solid Co(tmeda)(C3H9SSi)2 (C3H9SSi has SMILES C[Si](C)(C)[S-]), crystalline molecular solid, C2/c symmetry, primitive-cell Z = 6
functional: rev-vdW-DF2
remark: this method missed its lab check on differences between like compounds; this functional's sublimation energies depend on the pseudopotentials
static sublimation energy (no vibrations): 140.6 kJ/mol
sublimation enthalpy at 298 K (estimated as the static energy minus 2RT): 135.7 kJ/mol
energy to separate the crystal into unrelaxed molecules: 148.7 kJ/mol
energy change of a free molecule on relaxing from its shape in the crystal: -8.1 kJ/mol

solid Re(C10H8N)(CO)3 (C10H8N has SMILES C1=C[N-]C(=C2C=CC=C2)C=C1), crystalline molecular solid, P21/c symmetry, primitive-cell Z = 4
functional: PBE0-D4//rev-vdW-DF2
remark: the same calculation in rev-vdW-DF2 missed its lab check on differences between like compounds
static sublimation energy (no vibrations): 117.8 kJ/mol
sublimation enthalpy at 298 K: 112.0 kJ/mol
D4 dispersion part of the static sublimation energy: 114.2 kJ/mol

solid Os(cod)(C6H4F2) (C6H4F2 has SMILES Fc1ccc(F)cc1), molecular crystal, P212121, Z = 4 (primitive cell), model packing from the Ru analogue, not an observed structure
functional: r2SCAN+rVV10//rev-vdW-DF2
remark: the same calculation in rev-vdW-DF2 missed its lab check on differences between like compounds
static sublimation energy (no vibrations): 115.0 kJ/mol
sublimation enthalpy at 298 K (estimated as the static energy minus 2RT): 110.1 kJ/mol

solid Sm(hfac)3(C3H4N2)2 (C3H4N2 has SMILES c1cn[nH]c1), crystalline molecular solid, P21/c symmetry, primitive-cell Z = 4
functional: r2SCAN+rVV10//rev-vdW-DF2
remark: the same calculation in rev-vdW-DF2 missed its lab check on differences between like compounds
static sublimation energy (no vibrations): 180.3 kJ/mol
sublimation enthalpy at 298 K (estimated as the static energy minus 2RT): 175.4 kJ/mol

sublimation Fe2(C9H20N3)2(hmds)2(s) → Fe2(C9H20N3)2(hmds)2(g) (C9H20N3 has SMILES CCN(CC)C(=[N-])N(CC)CC), crystalline molecular solid, P-1 symmetry, primitive-cell Z = 2
functional: r2SCAN-D4//rev-vdW-DF2
remark: the same calculation in rev-vdW-DF2 missed its lab check on differences between like compounds; the crystal's bond lengths may be wrong, to judge by measurements
static sublimation energy (no vibrations): 163.9 kJ/mol
sublimation enthalpy at 298 K (estimated as the static energy minus 2RT): 158.9 kJ/mol
D4 dispersion part of the static sublimation energy: 125.0 kJ/mol

sublimation Ga2(C2H6NO)2(Et)4(s) → Ga2(C2H6NO)2(Et)4(g) (C2H6NO has SMILES NCC[O-]), hypothetical molecular crystal isostructural with its aluminum counterpart, space group P21/c, 2 formula units per primitive cell
functional: rev-vdW-DF2
remark: this method missed its lab check on differences between like compounds; the molecule's bonding changes as it leaves the crystal; this functional's sublimation energies depend on the pseudopotentials
static sublimation energy (no vibrations): 124.5 kJ/mol
sublimation enthalpy at 298 K: 120.3 kJ/mol
energy to separate the crystal into unrelaxed molecules: 145.9 kJ/mol
energy change of a free molecule on relaxing from its shape in the crystal: -21.4 kJ/mol

solid V(C12H18N)2 (C12H18N has SMILES c1c[cH-]c(CCN2CCCCC2)c1), molecular crystal, space group P21/c, 2 formula units per primitive cell
functional: r2SCAN+rVV10//rev-vdW-DF2
remark: the same calculation in rev-vdW-DF2 missed its lab check on differences between like compounds
static sublimation energy (no vibrations): 166.3 kJ/mol
sublimation enthalpy at 298 K (estimated as the static energy minus 2RT): 161.3 kJ/mol

Ru(GeCl3)2(CO)4(s), crystalline molecular solid, P21/c symmetry, primitive-cell Z = 2
functional: rev-vdW-DF2
remark: this method missed its lab check on differences between like compounds; this functional's sublimation energies depend on the pseudopotentials
static sublimation energy (no vibrations): 118.0 kJ/mol
sublimation enthalpy at 298 K: 112.2 kJ/mol
energy to separate the crystal into unrelaxed molecules: 120.9 kJ/mol
energy change of a free molecule on relaxing from its shape in the crystal: -2.9 kJ/mol

sublimation 1/3 Ga3(CH2SiMe3)6(N3)3(s) → GaC8H22N3Si2(g) (CH2SiMe3 has SMILES C[Si](C)(C)[CH2-]), crystalline molecular solid, P-1 symmetry, primitive-cell Z = 2
functional: r2SCAN-D4//rev-vdW-DF2
remark: the same calculation in rev-vdW-DF2 missed its lab check on differences between like compounds
static sublimation energy (no vibrations): 147.5 kJ/mol
sublimation enthalpy at 298 K (estimated as the static energy minus 2RT): 142.5 kJ/mol

sublimation Ga2(CH2SiMe3)4(OSiMe3)2(s) → Ga2(CH2SiMe3)4(OSiMe3)2(g) (CH2SiMe3 has SMILES C[Si](C)(C)[CH2-]), hypothetical molecular crystal isostructural with its indium counterpart, space group P-1, 2 formula units per primitive cell
functional: r2SCAN-D4//rev-vdW-DF2
remark: the same calculation in rev-vdW-DF2 missed its lab check on differences between like compounds
static sublimation energy (no vibrations): 139.2 kJ/mol
sublimation enthalpy at 298 K (estimated as the static energy minus 2RT): 134.2 kJ/mol
D4 dispersion part of the static sublimation energy: 108.2 kJ/mol

solid Sc(C5H4SiMe3)3 (C5H4SiMe3 has SMILES C[Si](C)(C)c1cc[cH-]c1), molecular crystal, space group Pbca, 8 formula units per primitive cell, hypothetical packing copied from the Lu analogue
functional: r2SCAN-D4//rev-vdW-DF2
remark: the same calculation in rev-vdW-DF2 missed its lab check on differences between like compounds
static sublimation energy (no vibrations): 128.4 kJ/mol
sublimation enthalpy at 298 K (estimated as the static energy minus 2RT): 123.5 kJ/mol
D4 dispersion part of the static sublimation energy: 97.8 kJ/mol

solid Fe(C15H19)2 (C15H19 has SMILES CC(C)c1c[c-](C(C)C)c2ccccc12), crystalline molecular solid, P21/c symmetry, primitive-cell Z = 4
functional: rev-vdW-DF2
remark: this method missed its lab check on differences between like compounds; this functional's sublimation energies depend on the pseudopotentials
static sublimation energy (no vibrations): 146.5 kJ/mol
sublimation enthalpy at 298 K (estimated as the static energy minus 2RT): 141.5 kJ/mol
energy to separate the crystal into unrelaxed molecules: 153.2 kJ/mol
energy change of a free molecule on relaxing from its shape in the crystal: -6.7 kJ/mol